DFT results

crystal  space group  case  theory  remark  result  measured
orthorhombic Na₂NiAs₂  Cmcm  -  HSE06  -  computed VBM–CBM gap 1.42 eV  -
monoclinic Ba₂Mn₃O₈  C2/m  -  r²SCAN  -  cell volume per atom 13.5 Å³/atom  -
tetragonal LiPt₂Si  I4/mmm  no spin  r²SCAN  -  modulus of rigidity (G) 52 GPa; Young's modulus E 142 GPa  -
cubic CoSbS  P2₁3  no spin  PBE  -  volumetric mass density 7.07 g/cm³; cohesive energy (E_coh) 3.94 eV per atom  CoSbS (ullmannite type, P213): density = 7.08 g/cm³ (298 K, high-pressure modification, X-ray density)
tetragonal Sr₂NiN₂  I4/mmm  -  r²SCAN  -  net spin moment 0.00 μB per atom  -
tetragonal TiSiO₄  I4̄  -  r²SCAN  -  computed VBM–CBM gap 4.65 eV  -
Na2BaSe2  P-3m1  -  the Wannier-Mott model (on r²SCAN's masses and permittivity)  by the Wannier-Mott model  computed excitonic binding energy entering the optical bandgap 0.16 eV  -
TlBaLuF6  P-6  -  r²SCAN  -  computed VBM–CBM gap 4.00 eV  -
tetragonal La₁₂Ni₂Pb₃  I4/mmm  -  r²SCAN  -  net spin moment 0.17 μB per atom  -
TlTaN2Br6  I-4m2  -  r²SCAN+rVV10  -  volumetric mass density 5.25 g/cm³; cohesive energy (E_coh) 3.75 eV per atom  -
monoclinic MnPO₄  C2/c  -  r²SCANh  -  Eg (r2SCANh) 2.22 eV; difference between the direct and fundamental band gaps (r2SCANh) 0.00 eV  -
2H-BaMnO₃  P6₃/mmc  -  r²SCAN+U  -  maximum spin polarization of the current over all directions 0.0 %; maximum altermagnetic spin splitting 0.00 eV; average AM spin splitting 0.000 eV; stabilization energy of the best altermagnetic state over the best non-altermagnetic state -1.3 meV per magnetic atom  -